First-principles data

r2SCAN+rVV10 gives the reaction Cr(CO)6 → Cr(CO)5* + CO (neutral ligand's displacement) on NH2/NH-terminated β-Si3N4(0001) (6.0 NH2 nm⁻², 6.0 NH nm⁻²) (1.50 nm² cell) a length of the new Cr-N bond in the product of 2.23 Å.